DFT results

r2SCAN+rVV10 gives a short-circuited metal-ferroelectric-metal capacitor with (001)-oriented Pca21 ZrO2 and RuAl(110) electrodes (8 cation planes thick, CsCl-type RuAl strained to fit the film, abrupt single-domain model, polarization counted from cubic fluorite, polarized from bottom to top, with one O moved from the film's outermost layer into the electrode at the bottom interface, one per 80 Å², neutral cell) (remark: not checked against measurements) an optimised nearest-neighbour separation of the displaced oxygen from aluminum of 1.81 Å.